Simulation summary

trigonal ordered Mg₀.₅Zn₀.₅O (space group P3m1), neutral oxygen vacancy defect (v_{O}) (site 1 of 6), 48-atom host supercell, chemical potentials taken from the elemental phases by r2SCAN+D3(BJ) (remark: doubtful: it includes the strain energy of another functional's geometry) => defect formation energy 7.43 eV
trigonal GeSi₃C₃Sn (space group P3m1), neutral germanium vacancy defect (v_{Ge}), 32-atom supercell, -1.5% in-plane biaxial strain, (0001)-oriented in the ordered crystal's frame, pure-element reservoirs by GGA-PBEsol => defect formation energy -2.30 eV
HfSnS4 (space group Imma), neutral S vacancy (next to 1 Hf and 2 Sn), 24-atom cell, from the pure elements by PET-OMat-S+D3(BJ) (machine-learned potential) => defect formation energy 1.66 eV
monoclinic Ga₂AlAs₃ (space group P2₁), neutral gallium antisite on the aluminum site (Ga_{Al}), 24-atom host supercell, chemical potentials taken from the elemental phases by r2SCAN meta-GGA => defect formation energy 0.36 eV
HfSn3S8 (space group Cm), neutral Sn interstitial, 24-atom cell, from the pure elements by PET-OMat-S+D3(BJ) (machine-learned potential) => defect formation energy 0.09 eV
InGa3Sb4 (space group P-43m), neutral In interstitial, 32-atom cell, from the pure elements by r2SCAN meta-GGA (remark: doubtful) => defect formation energy 2.01 eV
half-Heusler MgPtSb, neutral platinum vacancy defect (v_{Pt}), 24-atom host supercell, chemical potentials taken from the elemental phases by GGA-PBE => defect formation energy 1.92 eV
trigonal HfNbAlC (space group P3̄m1), neutral aluminum vacancy defect (v_{Al}), 32-atom host supercell, chemical potentials taken from the elemental phases by r2SCAN meta-GGA => defect formation energy 3.22 eV
rhombohedral Zn₂HfSnO₆ (space group R3), neutral interstitial copper (Cuᵢ), 40-atom host supercell, chemical potentials taken from the elemental phases by GGA-PBE => defect formation energy 3.85 eV
BaSrHf2O6 (space group Cmmm), neutral O interstitial, 30-atom cell, from the pure elements by r2SCAN meta-GGA => defect formation energy 2.82 eV
hexagonal Ni₂Al₅ (space group P6₃/mmc), neutral aluminum antisite on the nickel site (Al_{Ni}) (12-fold site), 28-atom simulation cell, Ni-rich chemical potentials by GGA-PBEsol => defect formation energy 2.69 eV
tetragonal Pb₂HfTiO₆ (space group P4mm), neutral oxygen vacancy defect (v_{O}) (next to 2 Hf), 30-atom host supercell, chemical potentials taken from the elemental phases by GGA-PBE => defect formation energy 4.94 eV
hcp Ru (space group P63/mmc), neutral Ru vacancy, 36-atom cell, from the pure elements by GFN1-xTB (tight binding) => defect formation energy 0.79 eV
ZrNbN2 (space group P-6m2), neutral Nb vacancy, 36-atom cell, from the pure elements by r2SCAN meta-GGA (remark: doubtful: it includes the strain energy of another functional's geometry) => defect formation energy 3.25 eV
trigonal Ge₃C (space group P3m1), neutral germanium vacancy defect (v_{Ge}) (site 2 of 6), 32-atom simulation cell, Ge-rich chemical potentials by DFT-LDA (remark: doubtful: it includes the strain energy of another functional's geometry) => defect formation energy 0.63 eV
tetragonal ordered Hf₀.₅Ti₀.₅N (space group P4/mmm), neutral nitrogen vacancy defect (v_{N}) (next to 4 Hf and 2 Ti), 32-atom host supercell, chemical potentials taken from the elemental phases by PET-OMAD-S (machine-learned potential) => defect formation energy 3.46 eV
In4Ga2P3As3 (space group Cm), neutral Ga-on-In antisite (site 4 of 4), 36-atom cell, from the pure elements by GGA-PBEsol => defect formation energy -0.35 eV
rhombohedral ReAg₂Cl₆ (space group R3̄), neutral rhenium vacancy defect (v_{Re}), 36-atom host supercell, chemical potentials taken from the elemental phases by rVV10 (remark: not the ground state) => defect formation energy 2.04 eV
Na2CuTiS4 (space group P-6m2), neutral Cu-on-S antisite (next to 3 Cu), 32-atom cell, from the pure elements by vdW-DF-cx (remark: doubtful: it includes the strain energy of another functional's geometry) => defect formation energy 3.66 eV
orthorhombic HfZr₂TiO₈ (space group Cmm2), neutral oxygen vacancy defect (v_{O}) (site 2 of 4), 24-atom host supercell, chemical potentials taken from the elemental phases by GGA-PBEsol => defect formation energy 6.48 eV
monoclinic GeHf₅N₈ (space group Pm), neutral nitrogen vacancy defect (v_{N}) (site 4 of 8), 28-atom host supercell, chemical potentials taken from the elemental phases by GGA-PBEsol => defect formation energy 1.01 eV
4H-Ge (space group P63/mmc), neutral Ge vacancy (site 2 of 2), 72-atom cell, from the pure elements by PET-OMAD-S (machine-learned potential) => defect formation energy 1.93 eV
monoclinic ordered Ga₀.₅Al₁.₅O₃ (space group Cm), neutral oxygen vacancy defect (v_{O}) (site 1 of 6), 30-atom host supercell, chemical potentials taken from the elemental phases by SevenNet-l3i5 (machine-learned potential) => defect formation energy 5.21 eV
trigonal ZnGeN₂ (space group P3m1), neutral zinc antisite on the germanium site (Zn_{Ge}), 36-atom host supercell, chemical potentials taken from the elemental phases by GGA-PBEsol => defect formation energy 0.40 eV